First-principles data

According to r2SCAN+rVV10 on r2SCAN geometries, the recoil ejection of F from the surface of slab of Si(100)-(2×1) with each dimer atom capped by one Cl and 5.1 caps per nm² subsequently exchanged for F (F coordinated to 1 Si of the surface, topmost atom 0.42 Å higher, F kicked straight out along the normal, lateral cell area 1.18 nm², 0 K) (remark: the same calculation in r2SCAN missed its lab check on differences between elements' cohesive energies) has a single-point removal energy of neutral F with no geometry optimization of 5.76 eV.

At the RPBE on r2SCAN geometries level, the recoil ejection of Cu from the surface of pristine copper (100) surface (kick along the outward normal to the Cu atom, which has 8 Cu-Cu bonds to the surface and is outermost, 1.01 nm² cell at 0 K) (remark: the same calculation in r2SCAN missed its lab check on differences between elements' cohesive energies) shows a single-point removal energy of neutral Cu with no geometry optimization of 3.43 eV.

At the r2SCAN+rVV10 on r2SCAN geometries level, the recoil ejection of H from the surface of rearranged form of amorphous SiO2 with OH (kick along the outward normal to the H atom, which has 1 H-O bond to the surface and is outermost, 1.45 nm² cell at 0 K) (remark: not checked against measurements; a learned potential made the glass) shows a single-point removal energy of neutral H with no geometry optimization of 5.50 eV.

At the r2SCAN+rVV10 on r2SCAN geometries level, the recoil ejection of Al from the surface of bare Al(100) (kick 50° from the outward normal at a random open azimuth to the Al atom, which has 8 Al-Al bonds to the surface and is outermost, 1.27 nm² cell at 0 K) (remark: the same calculation in r2SCAN missed its lab check on differences between elements' cohesive energies) shows a single-point removal energy of neutral Al with no geometry optimization of 4.36 eV.

According to RPBE on r2SCAN geometries, the recoil ejection of Cl from the surface of initially bare TiN(100), then modified (N replaced by 3 Cl: 1.4 per nm²) (Cl recoil perpendicular to and away from the surface, outermost site, 1 Cl–Ti surface bond, cell area 0.71 nm², 0 K) (remark: not checked against measurements) has a single-point removal energy of neutral Cl with no geometry optimization of 3.83 eV.

According to r2SCAN+rVV10 on r2SCAN geometries, the recoil ejection of SiF2 from the surface of (2×1)-reconstructed Si0.5Ge0.5(100) surface with one H bonded to each dimer atom and 1.6 HF per nm² added afterward (kick along the outward normal to the group SiF2 as a whole, which has 1 Si-Si and 1 Si-Ge bonds to the surface and whose Si lies 1.45 Å below the highest atom, 1.22 nm² cell at 0 K) (remark: not checked against measurements) has a rigid separation energy of neutral SiF2 from the surface (no atoms relaxed) of 3.71 eV.

According to HSE06 on r2SCAN geometries, the recoil ejection of N from the surface of (0001)-oriented beta-Si3N4 with 6.0 OH plus 6.0 NH per nm² of surface (PKA: N with 3 N–Si bonds to the surface, depth from topmost atom: 1.18 Å, direction: outward normal, cell: 1.50 nm², temperature: 0 K) (remark: not checked against measurements) has a single-point removal energy of neutral N with no geometry optimization of 11.70 eV.

At the r2SCAN+rVV10 on r2SCAN geometries level, the recoil ejection of Cl from the surface of initially bare Ru(0001), then modified (added Cl: 4.0 per nm²) (kick along the outward normal to the Cl atom, which has 3 Cl-Ru bonds to the surface and is outermost, 0.76 nm² cell at 0 K) (remark: the same calculation in r2SCAN missed its lab check on differences between elements' cohesive energies) shows a single-point removal energy of neutral Cl with no geometry optimization of 4.11 eV.